First-principles data

## SnGaScMgN4 in Pm
LDA results
average electron effective mass: 0.24 mₑ

## Ag2Co in P-3m1, lattice fixed to that of CoCu2
PBE results
net spin moment: 0.40 μB/atom

## HfZn2SiO6 in P21/c
PBEsol results
formation enthalpy: -2.44 eV/atom

## Ni2PdSn in Fm-3m
LDA results
formation enthalpy: -0.28 eV/atom